Zr2NiAl3 (space group P63/mmc) by r²SCAN => average imaginary part of the interband relative permittivity (800–2500 nm) 33
monoclinic C₈H₅MnO₃ (space group P2₁/c) by r2SCAN + SOC => r2SCAN band gap with spin-orbit coupling 3.95 eV
Na2AgSbCl8 (space group P2/m) by r2SCAN+rVV10 => theoretical bandgap energy 0.1 eV
Mg5Pd6Zn (space group Immm) by r²SCAN => Im ε_inter at ħω = 3 eV 6.0, Im ε_inter at ħω = 5 eV 4.4
tetragonal AlAu₄Mg₃Sr₂ (space group P4̄m2) by r²SCAN => unscreened Drude plasma energy 4.42 eV, minimum unscreened plasma energy over polarizations 3.38 eV, first (lowest) plasmon energy 8.18 eV, quasi-static Q_LSPR (−ε_1/ε_2) at 633 nm 1.0, α_s (opaque sample) 27 %, luminous transmittance T_lum for a 10 nm thin film 32 %
Co3Pt7 (space group C2/m) by r²SCAN (remark: metallic, and in good metals electrons carry most of the heat) => B/G 2.50, compressional wave velocity 4.53 km s⁻¹, shear wave velocity 2.31 km s⁻¹, average sound velocity 2.59 km s⁻¹, Debye temperature θ_D 319 K, κ_ph,min 0.87 W m⁻¹ K⁻¹
Cs3TlCo2Br8 (space group P-3m1) by r2SCAN+U+rVV10 => net spin moment 0.0 Bohr magnetons per atom
BaLa2In2S7 (space group Pbam) by r²SCAN => bulk elastic modulus 57 GPa
ThOs2 (space group Fd-3m) by r²SCAN => Re(ε) at 633 nm -6.2, imaginary part of the dielectric constant at a wavelength of 633 nm 20
tetragonal AlGa₄Pd₃Ca₂ (space group P4̄m2) by r²SCAN => Im ε_inter at ħω = 0.5 eV 101, Im ε_inter at ħω = 0.75 eV 55, Im ε_inter at ħω = 1 eV 37, Im ε_inter at ħω = 1.25 eV 23, Im ε_inter at ħω = 1.5 eV 18, Im ε_inter at ħω = 2 eV 8.1
monoclinic UCa₂Cs₃Se₆ (space group C2/m) by r2SCAN+rVV10 => density of states effective mass for electrons 7.5 m_0, electron effective density of states (Nc) at 300 K 5.2e+20 cm⁻³, separation between the lowest conduction band and the next one of the same spin 0.00 eV, m_dh* 21 m_0, valence-band effective DOS at 300 K 2.4e+21 cm⁻³, VB1–VB2 splitting in the spin channel of the VBM 0.26 eV
monoclinic IrPt₂Te₆ (space group C2/m) by r2SCAN+rVV10 => number of 5p electrons per tellurium atom in filled states 4.1, Te 5p-band center vs. E_F (occupied states) -3.31 eV